HSE06 gives KIrF₆(112̄0) [#148] (F-terminated, with F, F and KIr beneath, from the bulk band edges) an ionization potential of 8.76 eV.
HSE06 predicts that a H interstitial defect in AuAlTe₂ [#72] has a transition level above valence band (+1/0) of 0.96 eV, a transition level below conduction band (+1/0) of 0.44 eV, a transition level above valence band (0/-1) of 1.35 eV and a transition level below conduction band (0/-1) of 0.06 eV.
r²SCAN with HSE06 band edges gives a N interstitial defect in ferroelectric orthorhombic HfO₂ (at the defect's most favorable μ limit) (remark: further charges may be stable) a formation energy with Fermi level at valence band top (charge -3) of 15.47 eV.
r²SCAN+rVV10 gives TaSe₃(1 0 0) [#11] (terminated by a half layer of Se, with a half layer of Se and Ta beneath) a surface energy of 0.32 J/m2.
DD-RSH-CAM predicts that Mg at the In position in In₂Se₃ [#44] (remark: further charges may be stable) has a transition level above valence band (0/-1) of 0.55 eV and a transition level below conduction band (0/-1) of 0.90 eV.
r2SCAN gives Mg₇In(1 0 1) [#139] (terminated by a half layer of In, with Mg beneath) a surface energy of 0.83 J/m2.
r2SCAN predicts that Mg₆GaGe₂(0 0 1) [#71] (terminated by a half layer of Mg₂Ga, with Mg₂Ge beneath) has a tensile surface stress averaged over directions of 0.3 N/m.
r2SCAN predicts that the neutral Fe vacancy in YFe₄Ge₂ [#136] (Fe-rich growth conditions) has a formation energy of 1.24 eV.
r2SCAN predicts that the (110) surface of Zr6AuBi [Pm-3] (ending in half a plane of AuBi over 2 Zr) has a work function of 3.78 eV.
HSE06 gives a pair made of P at the Si position and F at the O position in hafnon (HfSiO₄) (remark: the host may rearrange around F_O(-1); some electrons of P_Si(-3) may be the host's own) a binding energy (positive if they attract) (F_O(-1) + P_Si(-3) → F_O–P_Si(-4)) of 1.53 eV.
r2SCAN predicts that La₉AlSn₂(0 0 1) [#123] (terminated by 2 La, with LaAl beneath and, on the other side, LaSn-terminated, with 2 La and LaSn beneath) has a mean surface energy of 0.77 J/m² and a mean tensile surface stress averaged over directions of 1.4 N/m.
r²SCAN with HSE06 band edges gives La on Sr's site in Sr2LaGaO5 [Fmmm] (site 8g at 0.17 0 0, in the growth that favours it most) (remark: further charges may be stable) a formation energy with Fermi level at valence band top (charge +1) of -2.69 eV.
HSE06 predicts that Cd on S's site in Cd3BeS4 [I-42m] has a transition level above valence band (+2/+1) of 1.91 eV, a transition level below conduction band (+2/+1) of 0.79 eV, a transition level above valence band (+1/0) of 2.22 eV and a transition level below conduction band (+1/0) of 0.49 eV.
r2SCAN predicts that Zr₃Cu(0 0 1) [#123] (Zr-terminated, with Cu beneath) has a work function of 3.88 eV.
r²SCAN with HSE06 band edges predicts that a S interstitial in zinc-blende MgS (at the defect's most favorable μ limit) has a formation energy with Fermi level in mid gap of 1.56 eV.
HSE06 gives a pair made of antisite P on the In sublattice and antisite P on the In sublattice in ZB InP a transition level above valence band (+2/0) of 1.13 eV, a transition level below conduction band (+2/0) of 0.22 eV, a transition level above valence band (0/-2) of 1.29 eV and a transition level below conduction band (0/-2) of 0.06 eV.